Computed values

Within r²SCAN+rVV10, a proton bound to N at the 180° domain wall on (10-10) in wurtzite AlN (the zigzag inversion boundary IDB*, charge +1, one defect per 93 Å² of wall, wall moving held flat) (remark: not checked against measurements; the defect partly reverses its neighbours; uncorrected for its images' field, which can attract the wall) is found to have an energy barrier for the domain wall to step through the defect in the easier direction of 2.502 eV, an activation energy for the domain wall to step through the defect (harder direction) of 3.247 eV, a highest overall energy barrier for domain-wall motion past the defect in the easier direction of 3.693 eV and an overall barrier to wall passage through the defect, higher-barrier direction of 3.734 eV.

Within r²SCAN+rVV10, Gd in place of Hf paired with a vacancy of O at the 180° domain wall on (010) in polar orthorhombic (Pca21) HfO2 (with the tetragonal pattern reversed and the polar layers in register, which is locally Pbca, charge +1, defect at (0, 0, 0) and (0.25, -0.25, 0.25) of the non-polar parent's cell, 3-fold O site, one defect per 53 Å² of wall, wall moving with oxygen crossing the cation plane) (remark: not checked against measurements; uncorrected for its images' field, which can attract the wall) is found to have an energy barrier for the domain wall to step through the defect in the easier direction of 0.886 eV, an activation energy for the domain wall to step through the defect (harder direction) of 1.019 eV, a highest overall energy barrier for domain-wall motion past the defect in the easier direction of 0.977 eV and an overall barrier to wall passage through the defect, higher-barrier direction of 1.019 eV.

N in place of O at the 180° domain wall on (100) in tetragonal BaTiO3 (with a and b clamped to SrTiO3, charge -1, defect at (0.5, 0.5, 0) of the non-polar parent's cell, one defect per 65 Å² of wall, wall moving held flat) was studied in r²SCAN on r²SCAN+rVV10 geometries (remark: not checked against measurements; uncorrected for its images' field, which can attract the wall), where its energy barrier for the domain wall to step through the defect in the easier direction equals 0.278 eV, its activation energy for the domain wall to step through the defect (harder direction) equals 0.278 eV, its highest overall energy barrier for domain-wall motion past the defect in the easier direction equals 0.320 eV and its overall barrier to wall passage through the defect, higher-barrier direction equals 0.321 eV.

Within r²SCAN on r²SCAN+rVV10 geometries, Y substituting for Al at the 180° domain wall on (101̄0) in wurtzite AlN (IDB* (zigzag) domain wall, total defect charge q = 0, one per 185 Å² of wall area, no bowing or kinks during wall motion) (remark: not checked against measurements) is found to have an energy barrier for the domain wall to step through the defect in the easier direction of 5.955 eV, an activation energy for the domain wall to step through the defect (harder direction) of 6.125 eV, a highest overall energy barrier for domain-wall motion past the defect in the easier direction of 6.092 eV, an overall barrier to wall passage through the defect, higher-barrier direction of 6.125 eV and a clean-wall barrier for an equal wall area of 6.017 eV.

W-doped 180° (010) domain wall (W on the Hf site) in the polar orthorhombic Pca2_1 phase of Hf₀.₅Zr₀.₅O₂ (Pbca-like wall with tetragonal mode reversed and polar layers in registry, layered cation order along c, q = +2, defect at (0, 0, 0) in the nonpolar parent cell, one defect per 53 Å² of wall, wall motion with O passing through the cation plane) was studied in PBEsol on r²SCAN+rVV10 geometries (remark: not checked against measurements; uncorrected for its images' field, which can attract the wall), where its energy barrier for the domain wall to step through the defect in the easier direction equals 0.901 eV, its activation energy for the domain wall to step through the defect (harder direction) equals 0.918 eV, its highest overall energy barrier for domain-wall motion past the defect in the easier direction equals 1.006 eV and its overall barrier to wall passage through the defect, higher-barrier direction equals 1.007 eV.

Within HSE06 on r²SCAN+rVV10 geometries, Nb substituting for Ga at the 180° domain wall on (101̄0) in wurtzite GaN (IDB* (zigzag) domain wall, total defect charge q = +2, one per 99 Å² of wall area, no bowing or kinks during wall motion) (remark: not checked against measurements; uncorrected for its images' field, which can attract the wall) is found to have an energy barrier for the domain wall to step through the defect in the easier direction of 2.710 eV, an activation energy for the domain wall to step through the defect (harder direction) of 2.911 eV, a highest overall energy barrier for domain-wall motion past the defect in the easier direction of 3.627 eV and an overall barrier to wall passage through the defect, higher-barrier direction of 3.696 eV.

Sn_Nb at the 180° (112̄0) DW in R3c-LiNbO₃ (wall of Y type, charge -1, defect at (0.5, 0.5, 0.5) in the non-polar parent phase's rhombohedral cell, coverage of one defect per 82 Å² of wall) was studied in LDA on r²SCAN+rVV10 geometries (remark: not checked against measurements; uncorrected for its images' field, which can attract the wall), where its energy barrier for the domain wall to step through the defect in the easier direction equals 0.126 eV, its activation energy for the domain wall to step through the defect (harder direction) equals 0.127 eV, its highest overall energy barrier for domain-wall motion past the defect in the easier direction equals 0.263 eV and its overall barrier to wall passage through the defect, higher-barrier direction equals 0.266 eV.

V_O at the 180° domain wall parallel to (010) in the polar orthorhombic Pca2₁ phase of HfO₂ (tetragonal mode preserved across the wall, polar layers in registry, charge state +1, defect at (0.25, 0.75, 0.25) in the nonpolar parent cell, 3-fold coordinated O site, one defect per 53 Å² of wall, wall motion with O remaining inside its cation tetrahedron) was studied in r²SCAN on r²SCAN+rVV10 geometries (remark: not checked against measurements; a lower form on the path isn't counted; uncorrected for its images' field, which can attract the wall), where its energy barrier for the domain wall to step through the defect in the easier direction equals 0.028 eV, its activation energy for the domain wall to step through the defect (harder direction) equals 0.029 eV, its highest overall energy barrier for domain-wall motion past the defect in the easier direction equals 0.356 eV and its overall barrier to wall passage through the defect, higher-barrier direction equals 0.364 eV.

C-doped 180° (010) domain wall (C on the O site) in the polar orthorhombic Pca2_1 phase of Hf₀.₅Zr₀.₅O₂ (Pbca-like wall with tetragonal mode reversed and polar layers in registry, layered cation order along c, q = -2, defect at (0.25, 0.75, 0.25) in the nonpolar parent cell, 3-fold coordinated O site, one defect per 53 Å² of wall, wall motion with O passing through the cation plane) was studied in LDA on r²SCAN+rVV10 geometries (remark: not checked against measurements; uncorrected for its images' field, which can attract the wall), where its energy barrier for the domain wall to step through the defect in the easier direction equals 0.687 eV, its activation energy for the domain wall to step through the defect (harder direction) equals 0.712 eV, its highest overall energy barrier for domain-wall motion past the defect in the easier direction equals 0.859 eV and its overall barrier to wall passage through the defect, higher-barrier direction equals 0.865 eV.

Within r²SCAN on r²SCAN+rVV10 geometries, Si substituting for Al at the 180° domain wall on (213̄0) in wurtzite AlN (IDB* with kinks every 2½ cells, wall stepping by motion of these kinks, +4% biaxial strain perpendicular to the polar axis, charge state +1, one defect per 83 Å² of wall area) (remark: not checked against measurements; uncorrected for its images' field, which can attract the wall) is found to have an energy barrier for the domain wall to step through the defect in the easier direction of 1.251 eV, an activation energy for the domain wall to step through the defect (harder direction) of 1.252 eV, a highest overall energy barrier for domain-wall motion past the defect in the easier direction of 1.299 eV and an overall barrier to wall passage through the defect, higher-barrier direction of 1.351 eV.

Within HSE06 on r²SCAN+rVV10 geometries, Hf substituting for Al at the 180° domain wall on (101̄0) in wurtzite AlN (+4% in-plane (0001) biaxial strain, zigzag inversion domain wall IDB*, charge +1, wall coverage of one defect per 94 Å², sideways motion with the wall held flat) (remark: not checked against measurements; uncorrected for its images' field, which can attract the wall) is found to have an energy barrier for the domain wall to step through the defect in the easier direction of 1.708 eV, an activation energy for the domain wall to step through the defect (harder direction) of 1.792 eV, a highest overall energy barrier for domain-wall motion past the defect in the easier direction of 2.097 eV and an overall barrier to wall passage through the defect, higher-barrier direction of 2.127 eV.

Within r²SCAN+rVV10, Hf-doped 180° (100) domain wall (Hf on the Zr site) in the polar orthorhombic Pca2_1 phase of ZrO₂ (defect of charge 0 at (0, 0, 0) in paraelectric parent coordinates, one per 51 Å² of wall, tetragonal pattern unreversed, polar layers unshifted, oxygen staying within its cation tetrahedron as the wall advances) (remark: not checked against measurements; the fixed cell favours places midway through a step; depends on the cell's width) is found to have an energy barrier for the domain wall to step through the defect in the easier direction of 0.220 eV, an activation energy for the domain wall to step through the defect (harder direction) of 0.221 eV, a highest overall energy barrier for domain-wall motion past the defect in the easier direction of 0.225 eV and an overall barrier to wall passage through the defect, higher-barrier direction of 0.225 eV.